HSE06 predicts that half-Heusler SnAuY [F$\bar{4}$3m] has a calculated minimum direct band gap of 1.45 eV and a calculated E$_{gap}$ with SO coupling of 0.00 eV.

r2SCAN+rVV10 gives Rb3ErSc2Se6 [C2/m] (remark: 4f levels left out) a calculated minimum direct band gap of 2.46 eV.

r2SCAN+rVV10 predicts that Ba$_{2}$MnZrSe$_{5}$ (barium manganese zirconium selenide) [Cmc2$_{1}$] has a calculated minimum direct band gap of 0.86 eV.

HSE06 predicts that LiWF6 [P-1] has a calculated minimum direct band gap of 2.14 eV.